DFT results

We ran rev-vdW-DF2 on a single V adatom on Si(111), with one Cl on each top Si atom (remark: the same calculation in r2SCAN+rVV10 missed its lab check on barriers; the adatom is metastable, as it's lower once it enters or rearranges the surface; it may sink or react before it hops) and found that its hopping diffusion barrier in the easiest direction is 0.412 eV.

We ran r2SCAN meta-GGA on an O atom (bonded to 3 Ga; 3.22 Å from the defect) at an O vacancy (charge +2; the missing O was bonded to 1 In and 2 Ga; nearest metals Ga at 2.4 Å, Ga at 2.6 Å, In at 2.6 Å, In at 3.0 Å and Ga at 3.1 Å) in amorphous In-Ga oxide (In:Ga = 1:5) (remark: such values missed their lab check; a learned potential made the glass; includes a lasting rearrangement of the glass) and found that its quadrupole coupling C_Q of ¹⁷O is 5.49 MHz and its field-gradient asymmetry η is 0.22.

When the point defect Co_Zr in zirconium disilicide in Cmcm is calculated with r2SCAN meta-GGA (remark: not checked against measurements), the solution energy (against bulk Co and bulk Zr) is 3.20 eV.

When a free-standing (10-10) slab, 1.24 nm thick, of ditantalum nitride in P-3m1 (14 atomic planes thick, tantalum outermost on each side, initially 0.89 Å from the tantalum plane beneath) is calculated with PBEsol on rescaled r2SCAN geometries (remark: functionals differ widely on its moments), the largest atomic magnetic moment is 0.00 μB.